Simulation summary

[GGA-PBEsol] rock-salt TiN [Fm-3m], (001) surface, 6.3 Å film: surface energy γ = 1.49 J m-2
[HSE06@PBE] AlBN2 [Cm, no. 8], N-site C (C_N) (4-fold site), 1 out of 16: computed E_LUMO − E_HOMO = 1.931 eV, net spin magnetic moment per cell = 1 Bohr magnetons, largest local spin magnetic moment μ_spin = 0.213 Bohr magnetons
[GGA-PBEsol] W3MoSi8 [P2/m], neutral C interstitial, 24-atom cell: maximum host-atom displacement Δr_max = 0.258 angstrom
[DFT-LDA] ordered Hf0.4Zr0.6S2, 2D form: electron affinity (EA) = 5.49 eV
[r²SCAN] zinc-blende Si0.5Ge0.5(110) surface [F-43m, no. 216], 6.0 Å layer with hydrogen surface passivation: electron affinity (EA) = 3.10 eV
[PET-MAD-S 1.6 (machine-learned potential)] TaNb3AsP3 [Cm], (010) surface, 8.4 Å film: surface energy γ = 2.65 J m-2
[GGA-PBEsol] MnZnS2 [P4/mmm]: average DOS within approximately ±0.4 eV of the Fermi level = 0.364 states/eV per atom, degree of spin polarisation around E_F = -21.31 %, largest local spin magnetic moment μ_spin = 3.719 Bohr magnetons
[r2SCAN+rVV10] HfPtSe3Te [Pm, no. 6], Se-site I (I_Se) (site 1 of 3), 16.7% I-doped: average DOS within approximately ±0.4 eV of the Fermi level = 0.401 states/eV per atom
[PBE+D3(BJ)] ordered ZrSSe0.5Te0.5 [Pm, no. 6], 2D form, layer number N = 1: mean nearest-neighbor separation = 2.631 angstrom, geometric thickness (center to center of the outermost atoms) = 3.327 angstrom, unit-cell edge length a = 3.728 angstrom, unit cell dimension b = 6.477 angstrom
[r²SCAN] LaYTa2O8 [P2, no. 3], Ta-site Nb (Nb_Ta) (site 1 of 2), 1 out of 4 (remark: doubtful: it includes the strain energy of another functional's geometry): substitutional energy = 1.18 eV
[AM05] ZnFe7 [P4/mmm, no. 123], intermediate defect pair (remark: doubtful: it includes the strain energy of another functional's geometry): defect pairing energy (negative when pairing is favourable) = -0.085 eV
[r²SCAN] GeSi3 [R-3m], neutral Si-on-Ge antisite, 32-atom cell: average outward breathing displacement of the defect's nearest neighbours = -0.080 angstrom, maximum host-atom displacement Δr_max = 0.100 angstrom
[SevenNet-0+D3(BJ) (machine-learned potential)] In6Se5S [Cm, no. 8], 2D form, layer number N = 1: cleavage energy E_cl = 0.28 J m-2
[DFT-LDA] InVP2Br2 [P-6m2]: average DOS within approximately ±0.4 eV of the Fermi level = 0.565 states/eV per atom
[DFT-LDA] H4FeMnO4 [P2/m, no. 10], 2D form, N = 2 layers (remark: not the ground state): net spin moment = 0.90 Bohr magnetons per atom
[DFT-LDA] Al2NP(11-20) surface [P3m1, no. 156], 3.5 Å thick: electron affinity (EA) = 3.22 eV
[PBE+D3(BJ)] La3YO4I4 [I4mm, no. 107]: hole effective mass m_h* harmonically averaged over directions = 0.640 m_e, Hill-averaged shear modulus G_H = 23.14 GPa, polycrystalline Young's modulus (Hill) = 56.25 GPa, maximum zone-centre vibrational frequency of the computational cell = 524.3 cm^-1, formation energy referenced to the P4/nmm phases of LaOI and YOI = 9.832 meV atom⁻¹, Poisson's ratio ν_H in the Hill approximation = 0.215
[PET-MAD-S 1.6 (machine-learned potential)] InGaNAs [P3m1], (11-20) surface, 3.7 Å film: surface energy γ = 0.48 J m-2
[r²SCAN] LaAuAl3 [I4mm, no. 107], Au-site Pd (Pd_Au), 1 out of 5: substitutional energy = -0.14 eV
[GGA-PBE] LuNi4Sn [F-43m, no. 216], neutral vacant Sn site (Vac_Sn), calculated in a cell of 24 atoms: average DOS within approximately ±0.4 eV of the Fermi level = 0.936 states/eV per atom
[GGA-PBEsol] MnAu2 [I4/mmm], (001) surface, 17.2 Å film: average DOS within approximately ±0.2 eV of the Fermi level = 0.452 states/eV per atom, degree of spin polarisation around E_F = -29.53 %, largest local spin magnetic moment μ_spin = 3.908 Bohr magnetons
[HSE] HfSi7C8 [Pm], N substituting for C (site 6 of 8), 3.12% N: computed largest eigenvalue gap in the neighborhood of the Fermi level = 2.407 eV, computed E_LUMO − E_HOMO = 0.000 eV
[LAK] Li3Cl2I(100) surface [I4/mmm, no. 139], 5.8 Å thick (remark: doubtful: it includes the strain energy of another functional's geometry): surface energy γ = 0.29 J m-2
[GGA-PBE] TiRuO4 [P-42_1m, no. 113]: unit-cell edge length a = 4.668 angstrom, lattice constant c = 5.881 angstrom
[PBEsol+D3(BJ)] Bi2Te2S [R-3m, no. 166], 2D form, N = 2 layers: ionization energy = 5.18 eV
[GGA-PBE] WMo2S4Se2 [P3m1, no. 156], Se-site As (As_Se) (next to 3 Mo), 1 out of 8 (remark: doubtful: it includes the strain energy of another functional's geometry): substitutional energy = 1.49 eV
[rev-vdW-DF2] Fe2SSe [P4mm], sheet, 1 layer: mean nearest-neighbor separation = 2.193 angstrom, geometric thickness (center to center of the outermost atoms) = 2.611 angstrom, unit-cell edge length a = 3.611 angstrom
[GGA-PBEsol] TiGeSi(001) surface [C2/c, no. 15], 6.5 Å thick (remark: doubtful: it includes the strain energy of another functional's geometry): surface energy γ = 1.96 J m-2
[r²SCAN] ordered Al0.75Ga0.25Sb [P-43m, no. 215]: bulk modulus B = 56 GPa
[GGA-PBEsol] PtCu2 [P21/m], (010) surface, 4.1 Å film: E_vac − E_F = 4.90 eV
[PET-OMat-S (machine-learned potential)] P4Te3 [R-3m, no. 166], neutral vacant P site (Vac_P) (6-fold site), Te-rich limit, 28-atom supercell (remark: doubtful: it includes the strain energy of another functional's geometry): formation energy = -0.47 eV
[HSE06@PBE] GaSb, thin film exposing the (110) face, roughly 9 Å in thickness, outermost Sb sites occupied by P: ionization energy = 5.15 eV